Pd2 Rb1 Se3 (space group P-3m1, no. 164); an independent-particle absorption spectrum (r²SCAN, shifted to HSE06's gap); ion-clamped dielectric constant within the independent-particle approximation (IPA) 10.25; difference in optical absorption threshold between polarizations 0.19 eV; calculated absorption onset relative to the band gap 0.12 eV
sodium thioantimonate (Na₃SbS₄) (space group I-43m, no. 217); r²SCAN, averaged at 300 K; average hole effective mass 1.58 m₀
Cl4 Ir1 Nb1 O2 (space group C2/m, no. 12); DFT-HSE06; calculated minimum direct band gap 1.95 eV
zinc monoarsenide (ZnAs) (space group F-43m, no. 216); r²SCAN+rVV10; density ρ 5.36 g/cm3; formation energy with respect to competing phases 242 meV per atom; cohesive energy per atom 2.33 eV per atom; DOS at the Fermi level 0.63 per eV per atom
Au1 Ti2 V1 (space group P4₂/mmc, no. 131), wavelength: 633, thickness: 10; r²SCAN, from the optical spectrum; ħω_p (Drude) 3.06 eV
AgScTe2 (space group P3m1); HSE06+D3; calculated minimum direct band gap 1.66 eV; density ρ 6.13 g/cm3; formation energy with respect to competing phases 73 meV per atom
B4 Fe4 Zn1 (space group Pmmn, no. 59); PBEsol, quasi-harmonic to first order; DFT-PBEsol average linear TEC in the range 300–1000 K 11.1 ppm/K; average linear thermal expansion coefficient at 300 K (PBEsol) 9.6 ppm/K; average Grüneisen parameter at 300 K (PBEsol) 1.55; PBEsol temperature derivative of pressure at constant volume at 300 K 5.85 MPa/K
SrZnVN3 (space group Cc); an optimally tuned hybrid (PBE-based, with a spin-orbit correction); calculated energy difference ΔEg between the smallest direct and fundamental band gaps using the optimally tuned (OT) hybrid 0.14 eV